Relaxed structures from a DFT study of an O vacancy near the interface of amorphous HfO2 on amorphous Al2O3

They can include metastable forms and reference structures, such as a clean host or a free molecule. Learned potentials proposed many of the starting structures, and made any amorphous part.

A periodic cell (Al52Hf40O157, charge -1, net moment 1 μB), relaxed in r2SCAN:
249
Lattice="11 0 0 0 11 0 0 0 23.3476" pbc="T T T"
Al 3.319 7.174 0.025
O 0.769 4.526 0.15
Hf 0.058 6.566 0.254
Hf 1.202 9.513 0.35
O 2.427 0.178 0.535
Hf 4.71 2.3 0.451
O 9.683 3.086 0.509
O 3.768 5.464 0.53
O 7.137 7.272 0.614
Hf 8.179 1.852 0.813
Hf 4.524 10.001 0.99
Hf 8.075 8.958 1.097
O 1.759 7.615 1.164
O 10.063 8.24 1.155
O 4.436 7.838 1.331
O 8.611 10.991 1.456
O 7.484 4.977 1.584
O 1.002 1.954 1.68
O 6.324 9.836 1.816
Hf 5.359 5.83 1.868
O 4.415 1.147 2.01
O 5.068 3.764 1.96
O 10.192 5.648 2.008
Hf 0.082 3.783 2.16
O 0.881 9.868 2.352
O 7.056 1.771 2.6
O 3.436 9.941 2.666
Hf 2.355 0.74 2.768
O 1.646 4.426 3.059
Hf 2.884 8.004 3.087
Hf 10.65 8.354 3.164
O 8.453 9.043 3.171
Hf 8.434 5.271 3.333
O 3.9 6.289 3.323
Hf 7.389 10.909 3.394
O 9.55 3.485 3.527
O 6.614 6.476 3.476
Hf 5.295 2.642 3.676
O 1.161 7.188 3.69
O 3.475 1.859 4.129
O 9.422 6.959 4.187
O 7.097 3.975 4.337
O 1.261 0.864 4.44
O 8.984 0.575 4.464
O 4.52 4.246 4.616
Hf 2.604 5.163 4.63
Hf 7.464 7.939 4.746
O 6.421 9.774 4.773
O 3.159 8.508 4.981
O 10.778 9.158 4.995
O 6.464 1.552 5.126
Hf 8.394 2.517 5.058
Hf 10.769 0.115 5.493
O 1.906 3.516 5.578
Hf 5.71 5.56 5.671
O 7.733 6.053 5.768
O 5.729 7.591 5.822
O 4.18 0.26 6.017
O 1.329 6.042 6.045
Hf 4.59 9.281 6.024
Hf 2.634 1.635 6.122
O 10.047 5.08 6.121
Hf 10.553 7.17 6.099
O 10.27 2.084 6.179
O 8.59 8.584 6.237
O 3.812 5.871 6.492
O 1.403 0.04 6.822
O 8.086 3.175 6.911
O 4.347 2.812 6.972
Hf 0.637 4.146 7.03
Hf 5.627 1.212 7.19
O 0.954 8.181 7.341
O 9.897 10.617 7.403
O 7.71 0.809 7.488
O 6.267 5.012 7.545
Hf 8.421 5.109 7.493
Hf 7.915 9.823 7.576
Hf 2.616 6.968 7.736
O 5.85 10.068 7.676
O 1.584 2.44 7.831
O 9.612 6.912 7.864
Hf 9.415 1.785 8.083
O 10.056 3.803 8.415
O 1.464 5.361 8.421
Hf 0.675 9.914 8.357
O 3.814 0.775 8.567
Hf 4.858 4.015 8.624
O 5.977 2.333 8.908
O 4.036 5.856 9.257
Hf 4.289 9.854 9.34
O 10.988 0.808 9.361
O 8.393 9.246 9.365
O 8.366 5.484 9.537
Hf 2.228 1.618 9.582
O 3.16 3.481 9.677
O 2.134 10.311 9.729
Hf 9.43 7.34 9.874
O 10.981 8.693 9.918
O 8.838 2.18 9.979
O 2.181 7.296 10.002
O 5.836 8.475 10.053
Hf 2.173 5.206 10.306
O 5.882 10.959 10.361
Hf 9.562 4.052 10.518
O 0.746 3.797 10.566
O 5.616 3.976 10.754
Hf 4.442 7.213 10.766
Hf 5.622 1.873 10.87
O 10.498 6.048 11.023
Hf 7.238 9.612 11.061
O 3.733 1.482 11.223
Hf 10.193 0.827 11.277
O 3.618 8.996 11.303
Hf 1.53 8.884 11.363
O 8.386 7.883 11.505
O 1.287 1.443 11.571
O 8.252 0.289 11.772
O 8.219 4.427 12.035
Al 6.481 4.785 12.022
O 3.193 5.931 12.001
O 6.114 6.512 11.993
O 10.144 2.674 12.113
O 10.973 10.118 12.113
Al 0.851 3.16 12.222
Al 2.748 1.205 12.702
O 6.474 2.072 12.701
Al 10.727 6.268 12.777
O 1.098 7.444 12.847
Al 7.439 7.328 12.946
O 6.82 9.103 13.001
O 0.606 4.754 13.113
O 2.114 10.473 13.23
Al 8.126 1.331 13.325
O 2.233 2.903 13.351
O 4.252 0.64 13.637
O 9.044 6.325 13.567
Al 2.734 6.605 13.61
O 9.81 0.719 13.715
O 6.553 4.585 13.831
Al 8.341 4.539 13.947
Al 0.33 10.672 13.876
O 3.511 8.195 14.026
Al 5.628 1.542 14.186
O 8.627 2.813 14.3
Al 3.569 10.019 14.251
O 7.021 0.475 14.539
O 4.354 5.86 14.491
Al 1.513 4.084 14.668
O 6.731 7.295 14.734
Al 6.827 9.708 14.664
O 0.858 1.203 14.898
Al 10.213 2.111 14.922
Al 4.878 7.526 15.015
Al 5.373 4.603 15.118
O 1.935 5.833 15.065
O 10.822 9.631 15.218
O 5.172 9.5 15.304
O 5.223 2.789 15.396
O 10.837 3.794 15.367
O 8.221 9.165 15.613
O 8.411 5.192 15.792
O 3.077 10.822 15.775
Al 8.201 7.28 15.859
Al 2.194 1.35 16.031
O 2.412 3.203 15.981
O 9.975 7.064 16.202
O 9.653 1.207 16.338
Al 9.32 10.406 16.342
Al 10.243 5.174 16.429
Al 0.048 8.441 16.501
O 4.294 7.339 16.685
Al 2.279 6.258 16.797
O 5.842 4.886 16.873
Al 4.346 10.302 16.991
O 1.619 7.919 17.15
Al 5.508 2.392 17.165
Al 7.626 4.664 17.325
O 5.307 0.718 17.366
O 7.248 2.849 17.373
O 0.727 5.503 17.35
O 7.358 7.166 17.471
Al 8.515 1.65 17.568
O 10.337 9.683 17.635
O 8.009 10.974 17.602
O 2.487 1.555 17.743
Al 2.535 3.393 17.773
Al 5.614 7.619 17.801
O 9.591 4.381 17.94
O 3.19 5.177 17.899
O 5.518 9.332 18.028
O 2.958 10.073 18.196
O 4.409 3.167 18.414
Al 4.901 4.984 18.449
Al 2.119 8.658 18.68
Al 6.855 10.268 18.687
O 1.17 3.543 18.95
Al 0.161 5.048 19.024
O 9.144 2.053 19.136
O 7.619 5.135 19.065
Al 2.692 0.511 19.243
O 5.323 6.587 19.169
Al 10.693 10.375 19.233
Al 8.011 6.988 19.256
O 0.86 0.634 19.549
O 9.732 6.893 19.502
O 7.652 8.879 19.495
Al 8.822 3.846 19.582
O 0.685 8.991 19.676
O 3.066 7.926 19.943
O 1.122 6.257 19.963
O 6.71 0.44 20.092
Al 1.004 2.305 20.199
O 2.756 1.995 20.287
O 5.357 4.446 20.269
Al 3.982 3.217 20.387
O 9.458 10.785 20.398
Al 8.272 1.286 20.532
O 10.269 4.236 20.546
Al 0.009 7.56 20.459
O 3.79 10.654 20.533
Al 2.697 6.319 20.779
O 7.836 3.05 20.851
Al 5.736 6.104 20.977
O 7.274 6.998 20.989
O 2.989 4.54 21.122
Al 3.99 8.899 21.142
Al 7.262 8.736 21.208
Al 5.291 0.321 21.259
O 5.077 2.252 21.417
O 5.674 9.389 21.536
Al 6.39 3.503 21.643
O 4.337 6.979 21.715
O 0.495 2.427 21.912
Al 9.548 10.643 22.148
O 0.071 8.095 22.168
O 8.486 1.031 22.308
Al 10.389 3.887 22.355
O 6.41 5.114 22.402
O 1.953 6.364 22.425
O 8.395 9.323 22.439
O 9.454 5.553 22.721
O 3.13 8.982 22.78
Al 2.52 4.58 22.902
O 0.089 10.967 22.891
O 5.181 0.404 23.039
O 2.844 2.816 23.235
Al 1.363 1.569 23.29
O 6.632 2.741 23.296
Al 7.787 5.741 23.335

A periodic cell (Al52Hf40O157, charge -2), relaxed in r2SCAN:
249
Lattice="11 0 0 0 11 0 0 0 23.3476" pbc="T T T"
Al 3.334 7.177 0.005
O 0.779 4.532 0.143
Hf 0.066 6.574 0.261
Hf 1.21 9.528 0.348
O 2.429 0.191 0.504
Hf 4.713 2.31 0.462
O 9.691 3.086 0.501
O 3.78 5.465 0.513
O 7.159 7.275 0.593
Hf 8.178 1.861 0.812
Hf 4.539 10.003 0.964
O 1.78 7.628 1.126
Hf 8.083 8.958 1.094
O 10.068 8.234 1.16
O 4.455 7.83 1.311
O 8.621 10.998 1.436
O 7.49 4.964 1.565
O 1.014 1.959 1.673
O 6.332 9.838 1.8
Hf 5.362 5.836 1.88
O 4.412 1.142 2
O 5.065 3.77 1.972
O 10.191 5.638 1.993
Hf 0.09 3.784 2.163
O 0.859 9.893 2.334
O 7.039 1.77 2.578
O 3.414 9.939 2.601
Hf 2.36 0.746 2.766
Hf 2.888 7.995 3.047
O 1.659 4.428 3.051
Hf 10.636 8.386 3.184
O 8.459 9.053 3.168
Hf 8.44 5.275 3.317
O 3.907 6.286 3.323
O 6.647 6.499 3.435
Hf 7.395 10.918 3.393
O 9.571 3.485 3.524
O 1.151 7.216 3.619
Hf 5.304 2.659 3.696
O 3.48 1.874 4.12
O 9.423 6.955 4.196
O 7.128 3.978 4.317
O 8.993 0.59 4.448
O 1.268 0.86 4.438
Hf 2.594 5.157 4.642
O 4.542 4.26 4.652
Hf 7.456 7.942 4.746
O 6.428 9.787 4.748
O 3.132 8.586 4.898
O 10.789 9.156 5.026
O 6.479 1.563 5.122
Hf 8.404 2.534 5.071
Hf 10.771 0.126 5.497
O 1.927 3.505 5.592
Hf 5.659 5.59 5.745
O 7.68 6.08 5.809
O 5.693 7.617 5.773
O 1.22 5.962 5.899
O 4.193 0.279 5.99
Hf 4.548 9.297 5.988
Hf 2.639 1.639 6.144
Hf 10.588 7.152 6.117
O 10.257 2.079 6.182
O 9.988 5.063 6.153
O 8.568 8.6 6.236
O 3.784 5.943 6.541
O 1.395 0.043 6.824
O 8.064 3.178 6.927
O 4.354 2.813 6.984
Hf 0.646 4.181 7.036
Hf 5.627 1.205 7.196
O 1.008 8.142 7.385
O 9.892 10.614 7.401
O 7.708 0.81 7.498
Hf 8.402 5.117 7.508
O 6.238 5.02 7.596
Hf 7.909 9.824 7.585
O 5.844 10.059 7.657
O 1.571 2.443 7.832
O 9.608 6.921 7.874
Hf 2.823 7.15 7.956
Hf 9.416 1.793 8.09
Hf 0.661 9.885 8.339
O 10.053 3.801 8.427
O 1.491 5.399 8.383
O 3.789 0.754 8.521
Hf 4.845 3.989 8.666
O 5.965 2.307 8.924
O 4.032 5.809 9.323
Hf 4.301 9.8 9.308
O 10.979 0.805 9.36
O 8.39 9.239 9.371
Hf 2.225 1.579 9.557
O 8.363 5.483 9.554
O 3.142 3.434 9.689
O 2.122 10.279 9.702
Hf 9.431 7.341 9.882
O 10.965 8.705 9.931
O 8.832 2.177 9.989
O 2.131 7.279 10.096
O 5.846 8.48 10.112
Hf 2.154 5.189 10.274
O 5.912 10.953 10.342
Hf 9.556 4.052 10.524
O 0.72 3.798 10.572
O 5.619 3.942 10.772
Hf 4.392 7.248 10.774
Hf 5.629 1.84 10.885
O 10.48 6.043 11.04
Hf 7.246 9.607 11.07
O 3.737 1.437 11.211
Hf 10.191 0.824 11.27
O 3.599 9.039 11.322
Hf 1.523 8.893 11.372
O 8.402 7.888 11.524
O 1.289 1.436 11.562
O 8.257 0.294 11.791
Al 6.474 4.779 12.028
O 3.161 5.899 12.009
O 6.126 6.498 12.005
O 10.144 2.654 12.132
O 8.215 4.412 12.052
O 10.961 10.126 12.129
Al 0.849 3.154 12.219
Al 2.748 1.194 12.688
O 6.477 2.058 12.721
Al 10.722 6.266 12.786
Al 7.434 7.321 12.942
O 1.081 7.45 12.875
O 6.822 9.098 13.014
O 0.587 4.742 13.127
O 2.107 10.472 13.242
Al 8.128 1.323 13.341
O 2.231 2.893 13.348
O 4.252 0.632 13.633
O 9.035 6.321 13.585
Al 2.713 6.597 13.597
O 9.794 0.701 13.761
O 6.546 4.562 13.844
Al 0.323 10.671 13.883
Al 8.335 4.529 13.95
O 3.508 8.184 14.027
Al 5.627 1.527 14.193
Al 3.569 10.01 14.245
O 8.627 2.807 14.32
O 4.348 5.84 14.5
O 7.018 0.465 14.563
Al 1.509 4.08 14.662
O 6.723 7.289 14.743
Al 6.827 9.696 14.672
O 0.86 1.202 14.901
Al 10.215 2.106 14.933
Al 4.872 7.505 15.006
Al 5.365 4.583 15.123
O 1.932 5.829 15.065
O 10.826 9.628 15.23
O 5.168 9.492 15.311
O 5.22 2.764 15.417
O 10.842 3.784 15.382
O 8.226 9.156 15.619
O 8.413 5.185 15.799
Al 8.204 7.268 15.848
O 3.091 10.828 15.772
Al 2.2 1.352 16.022
O 2.419 3.203 15.975
O 9.977 7.057 16.206
Al 9.325 10.407 16.339
O 9.678 1.208 16.362
Al 10.249 5.17 16.431
Al 0.044 8.435 16.507
O 4.279 7.325 16.68
Al 2.292 6.259 16.79
O 5.843 4.88 16.875
Al 4.345 10.291 16.989
O 1.618 7.916 17.15
Al 5.516 2.371 17.181
Al 7.624 4.665 17.328
O 0.736 5.501 17.348
O 5.325 0.693 17.413
O 7.252 2.845 17.385
O 7.357 7.16 17.464
Al 8.527 1.652 17.574
O 10.332 9.676 17.641
O 8.008 10.98 17.592
O 2.496 1.554 17.735
Al 2.538 3.392 17.766
Al 5.61 7.605 17.786
O 9.6 4.383 17.945
O 3.192 5.17 17.898
O 5.507 9.314 18.021
O 2.951 10.071 18.187
O 4.412 3.159 18.413
Al 4.902 4.975 18.448
Al 2.115 8.657 18.678
Al 6.829 10.288 18.663
O 1.173 3.537 18.943
Al 0.17 5.043 19.019
O 9.157 2.056 19.14
O 7.624 5.141 19.065
Al 2.695 0.511 19.235
O 5.321 6.581 19.158
Al 8.013 7.005 19.244
Al 10.691 10.373 19.234
O 0.861 0.632 19.54
O 9.73 6.911 19.497
O 7.645 8.9 19.476
Al 8.827 3.853 19.582
O 0.689 8.993 19.68
O 3.071 7.928 19.933
O 1.124 6.261 19.952
O 6.711 0.449 20.083
Al 1.003 2.302 20.194
O 2.756 1.992 20.282
O 5.356 4.447 20.259
Al 3.981 3.215 20.382
O 9.459 10.789 20.399
Al 8.274 1.289 20.528
O 10.276 4.242 20.543
Al 0.009 7.561 20.461
O 3.8 10.657 20.516
O 7.834 3.053 20.838
Al 2.703 6.32 20.767
Al 5.747 6.107 20.963
O 7.274 7.016 20.967
O 2.989 4.54 21.107
Al 3.999 8.903 21.129
Al 7.267 8.753 21.191
Al 5.294 0.332 21.251
O 5.08 2.255 21.402
O 5.679 9.399 21.53
Al 6.391 3.505 21.636
O 4.347 6.98 21.697
O 0.5 2.432 21.905
O 0.069 8.093 22.166
Al 9.543 10.653 22.152
O 8.481 1.042 22.301
Al 10.397 3.896 22.356
O 6.431 5.12 22.376
O 1.962 6.367 22.409
O 8.395 9.329 22.432
O 9.464 5.557 22.711
O 3.148 8.988 22.762
Al 2.527 4.587 22.892
O 0.087 10.97 22.88
O 5.191 0.419 23.028
O 2.853 2.824 23.225
Al 1.371 1.58 23.282
O 6.63 2.75 23.287
Al 7.798 5.739 23.329

A periodic cell (Al52Hf40O157), relaxed in r2SCAN:
249
Lattice="11 0 0 0 11 0 0 0 23.3476" pbc="T T T"
Al 3.331 7.165 0.034
O 0.778 4.505 0.155
Hf 0.072 6.543 0.25
Hf 1.206 9.482 0.338
Hf 4.712 2.261 0.453
O 9.689 3.077 0.508
O 3.785 5.449 0.534
O 2.443 0.141 0.589
O 7.147 7.248 0.615
Hf 8.184 1.848 0.796
Hf 4.512 9.993 1.046
O 10.085 8.243 1.122
Hf 8.078 8.937 1.057
O 1.787 7.599 1.179
O 4.428 7.84 1.356
O 8.632 10.985 1.447
O 7.488 4.945 1.567
O 1 1.919 1.7
O 6.345 9.829 1.778
Hf 5.363 5.789 1.865
O 4.428 1.106 2.033
O 5.074 3.73 1.964
O 10.196 5.624 1.999
Hf 0.09 3.756 2.154
O 0.917 9.849 2.352
O 7.073 1.764 2.593
Hf 2.361 0.716 2.802
O 3.489 9.908 2.825
O 1.667 4.391 3.041
Hf 2.861 7.97 3.112
Hf 10.636 8.375 3.134
O 8.469 9.015 3.128
Hf 8.452 5.245 3.302
O 3.895 6.271 3.318
Hf 7.452 10.904 3.342
O 9.568 3.469 3.534
O 6.626 6.432 3.481
Hf 5.305 2.599 3.678
O 1.132 7.199 3.654
O 3.458 1.884 4.131
O 9.416 6.945 4.164
O 7.131 3.973 4.364
O 9.011 0.566 4.457
O 1.295 0.818 4.495
O 4.558 4.213 4.596
Hf 2.636 5.096 4.608
Hf 7.473 7.925 4.711
O 6.435 9.762 4.674
O 10.75 9.169 4.956
O 6.487 1.548 5.149
Hf 8.419 2.503 5.074
O 3.101 8.307 5.175
Hf 10.777 0.097 5.525
O 1.894 3.516 5.625
Hf 5.748 5.535 5.641
O 7.771 6.083 5.801
O 5.729 7.581 5.76
O 1.315 6.069 5.945
Hf 4.65 9.332 5.867
O 4.17 0.27 5.971
Hf 10.487 7.18 6.067
Hf 2.634 1.646 6.162
O 10.261 2.043 6.188
O 10.084 5.08 6.171
O 8.581 8.611 6.21
O 3.843 5.819 6.42
O 1.404 0.05 6.909
O 8.129 3.165 6.947
O 4.384 2.773 7.003
Hf 0.716 4.255 7.103
Hf 5.642 1.174 7.178
Hf 2.675 7.279 7.224
O 0.851 8.273 7.234
O 9.905 10.6 7.424
O 7.734 0.783 7.513
O 6.303 4.978 7.519
Hf 8.445 5.114 7.504
Hf 7.933 9.803 7.603
O 5.858 10.019 7.576
O 1.58 2.472 7.871
O 9.599 6.949 7.878
Hf 9.441 1.8 8.085
O 10.118 3.835 8.441
O 1.605 5.608 8.379
Hf 0.635 9.909 8.411
O 3.815 0.677 8.54
Hf 5.018 3.949 8.686
O 6.027 2.212 8.939
O 3.161 7.831 9.151
Hf 4.199 9.703 9.203
O 10.974 0.788 9.395
O 8.496 9.287 9.408
O 8.383 5.498 9.549
O 4.33 5.676 9.544
Hf 2.247 1.555 9.577
O 3.236 3.412 9.594
O 2.115 10.354 9.787
Hf 9.464 7.34 9.89
O 5.841 8.426 9.935
O 8.889 2.216 10.008
O 0.203 8.514 9.991
Hf 2.38 5.132 10.114
O 5.797 10.843 10.338
Hf 9.608 4.111 10.537
O 0.858 3.893 10.556
O 5.728 3.833 10.787
Hf 4.578 7.189 10.844
Hf 5.666 1.752 10.907
Hf 7.235 9.614 11.042
O 10.456 6.049 11.072
O 3.744 1.499 11.219
Hf 10.153 0.942 11.303
O 3.6 8.928 11.349
O 8.352 7.868 11.482
Hf 1.534 9.067 11.521
O 1.299 1.496 11.566
O 8.18 0.333 11.755
O 3.012 6.115 11.857
O 6.135 6.454 12.016
O 10.217 2.781 12.124
O 8.257 4.436 12.07
Al 6.519 4.709 12.05
O 10.931 10.196 12.113
Al 0.924 3.259 12.207
Al 2.752 1.261 12.699
O 6.442 2.06 12.761
Al 10.715 6.303 12.804
O 1.034 7.533 12.871
Al 7.455 7.32 12.956
O 6.806 9.092 12.975
O 0.649 4.824 13.146
O 2.083 10.48 13.209
Al 8.068 1.325 13.37
O 2.271 2.953 13.356
O 4.218 0.637 13.638
O 9.026 6.365 13.593
Al 2.64 6.641 13.578
O 9.784 0.77 13.674
O 6.556 4.578 13.855
Al 0.287 10.723 13.893
Al 8.343 4.546 13.981
O 3.457 8.198 14.026
Al 5.59 1.519 14.232
O 8.6 2.815 14.313
Al 3.548 10.018 14.255
O 4.326 5.849 14.395
O 6.989 0.441 14.565
Al 1.507 4.119 14.69
O 6.701 7.312 14.727
Al 6.798 9.665 14.663
O 0.844 1.232 14.875
Al 10.194 2.144 14.916
Al 4.834 7.507 14.988
Al 5.334 4.602 15.103
O 1.933 5.868 15.082
O 10.797 9.652 15.207
O 5.13 9.488 15.283
O 5.181 2.791 15.402
O 10.816 3.82 15.356
O 8.208 9.153 15.605
O 8.404 5.205 15.795
Al 8.197 7.271 15.85
O 3.038 10.821 15.768
Al 2.171 1.361 16.035
O 2.385 3.213 15.992
O 9.975 7.073 16.199
O 9.632 1.205 16.313
Al 9.29 10.404 16.347
Al 10.24 5.191 16.446
Al 0.043 8.456 16.495
O 4.275 7.301 16.662
Al 2.281 6.274 16.815
O 5.815 4.888 16.858
Al 4.321 10.301 16.986
Al 5.489 2.394 17.166
O 1.612 7.933 17.153
O 5.288 0.716 17.334
Al 7.602 4.671 17.319
O 7.231 2.853 17.355
O 0.725 5.51 17.361
O 7.348 7.144 17.458
Al 8.496 1.652 17.552
O 10.326 9.691 17.627
O 7.988 10.975 17.589
O 2.476 1.554 17.743
Al 2.522 3.395 17.785
Al 5.601 7.601 17.78
O 9.584 4.382 17.94
O 3.179 5.176 17.913
O 5.508 9.319 17.993
O 2.951 10.071 18.197
O 4.399 3.162 18.418
Al 4.89 4.977 18.453
Al 2.11 8.659 18.691
Al 6.841 10.254 18.673
O 1.16 3.539 18.957
Al 0.151 5.044 19.033
O 9.126 2.045 19.119
O 7.603 5.124 19.061
Al 2.683 0.508 19.247
O 5.316 6.583 19.162
Al 8.007 6.976 19.247
Al 10.687 10.375 19.225
O 9.728 6.873 19.502
O 7.651 8.867 19.469
O 0.853 0.631 19.55
Al 8.811 3.835 19.575
O 0.669 8.986 19.672
O 1.114 6.243 19.982
O 3.054 7.918 19.951
O 6.697 0.427 20.081
Al 0.998 2.301 20.207
O 2.751 1.989 20.287
O 5.348 4.438 20.27
Al 3.977 3.206 20.393
O 9.451 10.781 20.387
Al 8.261 1.275 20.518
O 10.26 4.21 20.547
Al 0.004 7.552 20.457
O 3.775 10.643 20.538
O 7.822 3.035 20.841
Al 2.693 6.307 20.79
Al 5.736 6.098 20.973
O 7.274 6.994 20.981
O 2.986 4.526 21.134
Al 3.987 8.888 21.147
Al 7.265 8.734 21.182
Al 5.282 0.299 21.26
O 5.068 2.236 21.426
O 5.677 9.379 21.507
Al 6.381 3.49 21.639
O 4.337 6.97 21.719
O 0.504 2.411 21.925
Al 9.564 10.644 22.135
O 0.098 8.083 22.166
O 8.492 1.024 22.298
Al 10.399 3.869 22.352
O 6.416 5.103 22.394
O 1.961 6.347 22.444
O 8.407 9.317 22.413
O 9.467 5.545 22.718
O 3.134 8.972 22.789
Al 2.529 4.559 22.912
O 0.111 10.96 22.885
O 5.157 0.366 23.046
Al 1.366 1.538 23.306
O 6.625 2.722 23.292
O 2.847 2.789 23.254
Al 7.795 5.722 23.322

A periodic cell (Al52Hf40O157, charge +2), relaxed in HSE06:
249
Lattice="11 0 0 0 11 0 0 0 23.3476" pbc="T T T"
Al 3.36 7.132 0.031
O 0.794 4.485 0.149
Hf 0.113 6.518 0.207
Hf 1.221 9.433 0.344
Hf 4.712 2.253 0.435
O 9.706 3.088 0.503
O 3.802 5.413 0.535
O 2.443 0.112 0.615
O 7.259 7.243 0.583
Hf 8.202 1.871 0.77
Hf 8.181 8.898 1
Hf 4.574 9.972 1.007
O 10.213 8.27 1.111
O 1.798 7.54 1.199
O 8.709 0.009 1.446
O 4.457 7.799 1.362
O 7.503 4.939 1.553
O 6.448 9.819 1.639
O 0.999 1.893 1.694
Hf 5.363 5.739 1.86
O 4.463 1.103 2.022
O 5.086 3.708 1.985
O 10.238 5.657 2.019
Hf 0.106 3.735 2.12
O 1.052 9.725 2.421
O 7.139 1.764 2.646
Hf 2.366 0.648 2.762
O 3.611 9.905 2.805
O 1.689 4.371 3.01
Hf 2.923 7.978 3.091
Hf 10.735 8.214 3.13
O 8.581 8.966 3.082
Hf 7.574 10.879 3.189
Hf 8.473 5.22 3.276
O 3.945 6.255 3.362
O 9.564 3.456 3.508
O 6.645 6.413 3.471
Hf 5.279 2.579 3.695
O 1.249 7.067 3.77
O 3.442 1.814 4.109
O 9.462 6.912 4.202
O 7.111 3.971 4.339
O 1.233 0.779 4.444
O 6.391 9.698 4.358
O 8.955 0.532 4.536
O 4.509 4.207 4.611
Hf 2.58 5.119 4.558
Hf 7.544 7.902 4.656
Hf 8.357 2.49 5.043
O 3.248 8.416 5.042
O 10.819 9.082 4.972
O 6.406 1.589 5.25
Hf 10.748 0.042 5.511
O 1.831 3.487 5.532
Hf 5.747 5.589 5.541
Hf 4.819 9.441 5.551
O 5.756 7.623 5.748
O 7.748 6.083 5.761
O 4.077 0.239 6.041
Hf 2.549 1.596 6.047
O 10.054 5.094 6.128
O 1.347 5.991 6.123
Hf 10.581 7.179 6.094
O 10.3 2.055 6.222
O 8.555 8.672 6.152
O 3.885 5.693 6.638
O 1.354 0.002 6.872
O 4.214 2.729 6.899
O 8.134 3.146 6.909
Hf 0.58 4.055 6.992
Hf 5.543 1.171 7.249
O 5.843 9.981 7.316
O 6.298 4.954 7.426
O 1.051 8.202 7.373
O 9.844 10.61 7.445
Hf 8.424 5.11 7.46
Hf 7.857 9.808 7.567
O 7.611 0.79 7.699
Hf 2.498 6.766 7.72
O 1.616 2.429 7.844
O 9.618 6.973 7.842
Hf 9.35 1.791 8.101
Hf 4.715 4.118 8.297
O 10.046 3.812 8.434
O 1.576 5.187 8.439
Hf 0.585 9.928 8.411
O 3.849 0.72 8.677
O 5.86 2.519 8.853
O 4.106 5.885 9.287
O 10.974 0.84 9.387
O 8.243 9.149 9.354
O 8.35 5.518 9.501
Hf 2.085 1.665 9.623
O 2.326 7.315 9.838
O 2.044 10.347 9.801
O 3.361 3.369 9.85
Hf 9.365 7.332 9.878
O 10.946 8.66 9.945
O 8.871 2.197 10.024
O 5.548 8.741 10.068
Hf 4.193 10.332 10.11
Hf 2.287 5.166 10.356
O 5.963 0.219 10.491
O 0.892 3.726 10.523
Hf 9.549 4.091 10.526
Hf 5.356 2.209 10.799
O 5.564 4.169 10.885
Hf 4.475 7.212 10.866
O 10.493 6.025 11.001
Hf 7.251 9.708 11.098
O 3.633 1.107 11.224
Hf 10.146 0.929 11.336
O 8.378 7.955 11.528
Hf 1.38 8.927 11.463
O 3.48 8.937 11.478
O 1.233 1.454 11.628
O 8.249 0.301 11.794
O 8.225 4.497 12.026
O 3.199 6.012 12.011
O 6.12 6.632 11.996
O 10.167 2.806 12.106
Al 6.516 4.887 12.088
O 10.895 10.148 12.13
Al 0.882 3.199 12.232
O 6.335 2.115 12.63
Al 2.647 1.165 12.793
Al 10.718 6.256 12.768
O 1.057 7.451 12.837
Al 7.467 7.413 12.996
O 6.788 9.167 12.993
O 0.7 4.8 13.067
O 2.034 10.436 13.249
Al 8.024 1.395 13.311
O 2.276 2.92 13.325
O 9.786 0.818 13.644
O 9.06 6.354 13.556
O 4.148 0.655 13.7
Al 2.734 6.619 13.671
O 6.575 4.692 13.855
Al 0.261 10.714 13.9
Al 8.351 4.597 13.985
O 3.461 8.207 14.086
Al 5.541 1.587 14.155
O 8.571 2.854 14.263
Al 3.5 10.012 14.313
O 6.948 0.528 14.492
O 4.355 5.908 14.476
Al 1.511 4.092 14.684
O 6.738 7.358 14.735
Al 6.786 9.765 14.677
O 0.838 1.242 14.859
Al 10.166 2.163 14.891
Al 5.375 4.657 15.126
O 1.93 5.833 15.084
Al 4.869 7.571 15.05
O 10.767 9.669 15.22
O 10.794 3.851 15.294
O 5.134 9.527 15.297
O 5.194 2.86 15.351
O 8.185 9.219 15.612
O 8.405 5.231 15.796
O 2.987 10.787 15.814
Al 8.187 7.338 15.897
O 2.362 3.189 15.988
Al 2.148 1.341 16.055
O 9.96 7.108 16.203
O 9.606 1.234 16.288
Al 10.216 5.207 16.433
Al 9.299 10.432 16.356
Al 0.04 8.477 16.509
O 4.325 7.366 16.712
Al 2.232 6.257 16.822
O 5.839 4.91 16.872
Al 4.332 10.324 17.002
Al 5.487 2.434 17.118
O 1.61 7.931 17.153
O 5.26 0.767 17.253
O 7.227 2.87 17.338
Al 7.623 4.674 17.329
O 0.693 5.51 17.354
Al 8.486 1.675 17.545
O 7.36 7.181 17.494
O 10.338 9.721 17.63
O 8.002 10.995 17.603
O 2.465 1.552 17.754
Al 2.531 3.388 17.781
Al 5.625 7.651 17.836
O 9.569 4.375 17.919
O 3.175 5.184 17.883
O 5.543 9.375 18.03
O 2.978 10.069 18.223
O 4.398 3.185 18.398
Al 4.886 5.003 18.435
Al 2.132 8.655 18.69
Al 6.904 10.247 18.709
O 1.173 3.549 18.953
Al 0.152 5.048 19.033
O 9.111 2.062 19.113
O 7.62 5.133 19.071
O 5.316 6.591 19.182
Al 10.711 10.387 19.224
Al 2.695 0.507 19.256
Al 8.036 6.965 19.265
O 9.758 6.842 19.505
O 7.692 8.86 19.497
O 0.874 0.632 19.569
Al 8.819 3.839 19.574
O 0.678 8.984 19.656
O 1.143 6.236 19.972
O 3.059 7.921 19.97
O 6.721 0.424 20.1
Al 1.025 2.308 20.198
O 2.775 1.993 20.281
O 5.371 4.436 20.259
Al 4.001 3.21 20.368
Al 0.036 7.545 20.436
O 9.474 10.812 20.375
Al 8.277 1.289 20.517
O 10.279 4.201 20.535
O 3.785 10.637 20.558
Al 2.716 6.301 20.786
O 7.855 3.046 20.87
Al 5.75 6.093 20.967
O 7.29 6.988 20.993
O 3.013 4.521 21.128
Al 5.292 0.301 21.249
Al 7.28 8.727 21.197
Al 4 8.887 21.155
O 5.083 2.243 21.42
O 5.692 9.372 21.535
Al 6.39 3.494 21.625
O 4.351 6.962 21.727
O 0.512 2.396 21.918
Al 9.607 10.665 22.11
O 0.144 8.056 22.151
O 8.525 1.03 22.304
Al 10.415 3.853 22.327
O 6.42 5.098 22.398
O 1.986 6.321 22.445
O 8.468 9.322 22.384
O 9.497 5.518 22.714
O 3.149 8.948 22.815
Al 2.546 4.533 22.893
O 0.144 10.933 22.894
O 5.145 0.378 23.028
Al 1.37 1.513 23.296
O 6.629 2.72 23.296
O 2.844 2.766 23.25
Al 7.822 5.698 23.293
